DFT results

GaCd₂NaO₄ in No. 121 was studied in DFT-PBEsol, where its minimum optical phonon frequency ω_min at the Γ point (imaginary modes negative) equals 91.38 1/cm.
Within hybrid DFT (HSE06), MgS (magnesium sulfide) in No. 194 (at the lattice parameters of MgSe) is found to have a calculated band gap of 3.53 eV.
Pb₃P₄ in No. 215 was studied in DFT (LDA), where its density of states within about 0.2 eV of the Fermi energy equals 0.747 states/eV per atom.
Be2Zn2TeSe3 in Pm (-1% biaxial strain in the (100) plane) was studied in DFT (r2SCAN), where its calculated band gap equals 1.92 eV.
C₂Cl₄S₂ in No. 14 (P = 6 GPa) was studied in HSE06+D3(BJ), where its minimum optical phonon frequency ω_min at the Γ point (imaginary modes negative) equals 65.96 1/cm.
Within DFT-PBEsol, Ag₂NaKSe₂ in No. 164 is found to have a volume of 24.0 Å3/atom.
AlZnRh₂ in No. 225 was studied in SOGGA11 (remark: without LO-TO splitting), where its highest-frequency Γ mode without LO–TO splitting equals 272 1/cm.
CaRh2 in Fd-3m was studied in HSEsol, where its volume equals 17.0 Å3/atom.